Calculated properties

r2SCAN+rVV10 predicts that tetragonal SrTiO3(001) with a SrO top layer, initially bare, after 9.9 HBr per nm² are adsorbed (surface unit cell of 1.21 nm²) (remark: a lower structure may exist; a rebuilt layer, which a real surface needn't reach) has an avg. Bader partial charge, added H on 1 O of 0.58 e and a d_H-O (avg.), added H bound to 1 O of 0.970 Å.
r2SCAN+rVV10 predicts that Cl-adsorbed Pd(100) (θ = 0.8 Cl/nm², initially adsorbate-free surface) (surface unit cell of 1.21 nm²) (remark: its electronic state is in doubt; r2SCAN+rVV10's magnetism here may be an artefact) has an avg. Bader partial charge, added Cl on 4 Pd of -0.43 e and a d_Cl-Pd (avg.), added Cl bound to 4 Pd of 2.525 Å.
r2SCAN+rVV10 predicts that 16.4 O atoms nm⁻² on initially bare CoSi2(111) ending in a Si-Co-Si trilayer (surface unit cell of 1.10 nm²) (remark: a rebuilt layer, which a real surface needn't reach; the slab may be too thin) has an avg. Bader partial charge, added O on 2 Si of -1.67 e and a d_O-Si (avg.), added O bound to 2 Si of 1.621 Å.
r2SCAN+rVV10 gives Ge(110):H with one H on every top-layer Ge atom, after uptake of 2.9 HCl per nm² (surface unit cell of 1.36 nm²) (remark: a rebuilt layer, which a real surface needn't reach) an avg. Bader partial charge, added Cl on 1 Ge of -0.57 e and a d_Cl-Ge (avg.), added Cl bound to 1 Ge of 2.189 Å.
r2SCAN+rVV10 predicts that O-adsorbed Ir(111) (θ = 23.6 O/nm², initially adsorbate-free surface) (surface unit cell of 0.76 nm²) (remark: a rebuilt layer, which a real surface needn't reach; r2SCAN+rVV10's magnetism here may be an artefact) has an avg. Bader partial charge, added O on 2 Ir of -0.81 e and a d_O-Ir (avg.), added O bound to 2 Ir of 1.871 Å.
r2SCAN+rVV10 predicts that initially bare rutile SnO2(110), after replacing 3.1 O per nm² by S (1.29 nm² cell) (remark: sensitive to the slab's thickness) has an avg. Bader partial charge, added S on 3 Sn of -0.84 e and a d_S-Sn (avg.), added S bound to 3 Sn of 2.573 Å.